Simulation summary

wurtzite AlN in P63mc, Si on Al's site next to Si on Al's site, charge 0, atom: Si with 4 N at 1.71 to 1.80 Å, part of the defect by HSE06 ΔSCF on r²SCAN geometries (remark: such values missed their lab check; the frozen core may make Si's shifts 10 to 20% too large) -> core-level Si 2p binding-energy shift (relative to Si on Al's site at charge +1) -0.88 eV
m-zirconia, Hf$_\text{Zr}$–Cl$_\text{O}$, charge 0, spin 1/2, on the O site with 3 Zr at a mean 2.09 Å, about C1 symmetry, nucleus: Zr with 7 O at 2.06 to 2.29 Å, 5.58 Å from the atom with the most spin by PBEsol on HSE06 geometries (remark: hardly checked against measurements for such a metal; much of the isotropic part may be the PAW potential's error; the isotropic part is numerically unsure by about 3 MHz; the orbital term is left out, and may be large; the isotropic part lacks core polarization) -> isotropic ⁹¹Zr hyperfine coupling a -7.08 MHz
near-interface H interstitial in SiO$_2$/Si(111), 9.0 Å into Si, measured from interface 2, 2 Si bonds (q = +1), 1 Si bonds (q = -1) by HSE (remark: one site in one model; a metastable level; this method missed its lab check) -> vertical level above valence band of Si (charge 0 to +1) 0.87 eV, relaxation energy after the vertical transition (charge 0 to +1) 0.06 eV, mass-weighted displacement ΔQ between the charge states (+1/0) 0.8 amu^½ Å
MoO$_2$Cl$_2$* → MoOCl$_2$* + O* on Si-terminated Mo$_3$Si(110) with 8.9 Si/nm² preadsorbed, slab cell with a surface area of 1.35 nm² by r²SCAN+rVV10//rev-vdW-DF2 (remark: the same calculation in rev-vdW-DF2 missed its lab check on clean surfaces' barriers) -> energy of the transition state relative to the gas-phase reactant -2.45 eV, energy of the transition state less that on the clean surface, both relative to the gas 0.02 eV
bare Rh(111), gain peak (mostly the umbrella of CH3 bonded to two Rh) in the infrared difference spectrum (after less before, reacting groups only, field normal to the surface, 20 cm-1 line width) of the step AlMe3 → AlMe2* + Me*, 1.0 nm² cell by r²SCAN+rVV10 (remark: not checked against measurements; the product may have lower forms) -> infrared intensity gained (per cell, as that of one line of the same height) 1.0 km/mol
the reaction TiCpCl3* → Ti(cyclo[CCHCHCHCH])Cl3* + H* on Al-terminated Al3Ti(110) precovered with 17.1 H per nm², 1.4 nm² cell by rev-vdW-DF2 (remark: this method missed its lab check on clean surfaces' barriers; the surface itself rearranges; the layer rearranges into a higher form than its reference, and a lower one may exist; the search may have missed a lower arrangement of the layer) -> energy of the transition state less that on the clean surface, both relative to the gas 0.03 eV
fluorinated anatase TiO$_2$(101) with an F coverage of 10.3 nm⁻², reaction TiH2* + F* + H2(g) → TiH3* + HF(g) at a top Ti atom (originally bonded to 4 O and 2 F), 1.16 nm² slab cell by RPBE//r²SCAN+rVV10 (remark: not checked against measurements; a state may be metastable) -> reaction energy of the ligand's uptake 2.34 eV
In$_2$O$_3$ (amorphous), O atom (neighbours In at 2.15 Å (which has 5 O), In at 2.16 Å (6 O), In at 2.25 Å (4 O), In at 2.34 Å (5 O); 2.33 Å from the defect) at an O vacancy (charge 0; the missing O was bonded to 4 In; nearest metals In at 1.7 Å, In at 2.2 Å, In at 2.3 Å, In at 2.6 Å and In at 3.8 Å), 1 eV broadening, energies calibrated against the measured ZnO peak by LAK with a full core hole on r²SCAN geometries (remark: such values missed their lab check; a learned potential made the glass; it may ionize in a larger cell; includes a lasting rearrangement of the glass) -> onset of the O K-edge absorption (where the cross-section reaches 0.25 Mb) 531.01 eV, centroid of the O K-edge absorption (over 528 to 548 eV) 537.85 eV, peak energy of the O K-edge absorption (1st of 2 peaks) 533.8 eV, peak energy of the O K-edge absorption (2nd of 2 peaks) 539.4 eV
clean In$_{0.5}$Ga$_{0.5}$As(110), etch step CH3F(g) → CH3 (on 1 As) + F (on 1 Ga) (CH3F breaking its C-F bond), A$_{cell}$ = 1.46 nm² by r²SCAN+rVV10 (remark: its k-points omit Γ, so the gap may be too wide; the alloy is an ordered stand-in) -> highest occupied level of the slab (before the step, relative to vacuum) -5.39 eV, lowest unoccupied level of the slab (before the step, relative to vacuum) -3.75 eV
ZrO$_2$:(Sc,W) in the polar Pca2₁ phase, on 6.25% and 3.12% of cation sites respectively, zero external stress, random alloy modelled by one Zr$_{29}$Sc$_2$WO$_{64}$ SQS by r²SCAN+rVV10 -> mean Bader charge of Sc 2.14 e, mean Bader charge of Zr 2.69 e, mean Bader charge of W 3.14 e, mean Bader charge of O -1.33 e
α-cristobalite SiO$_2$(101) surface with 4.9 single silanol groups per nm², band of the O-H stretch of OH bonded to Hf (the higher in wavenumber of 2 such; one mode per cell) at the reacting site after the step O-HfCl2(OH)* + H2O → O-HfCl(OH)2* + HCl (earlier: HfCl4 binds at O-H and loses Cl as HCl, then H2O replaces the grafted group's Cl with OH, releasing HCl), 1.6 nm² per periodic cell by r²SCAN+rVV10 (remark: such values missed their lab check in r2SCAN+rVV10; the product may have lower forms) -> harmonic wavenumber 3939 cm-1, anharmonic wavenumber (Morse estimate) 3755 cm-1, harmonic wavenumber with D in place of H 2873 cm-1
GaN(10$\bar{1}$0) terminated by one NH$_2$ per top Ga and one H per top N, loaded with 1.0 HF/nm², 0.99 nm² slab cell by r²SCAN+rVV10 -> mean Bader charge (added H bonded to 1 N) 0.40 e, mean H-N bond length (added H bonded to 1 N) 1.025 Å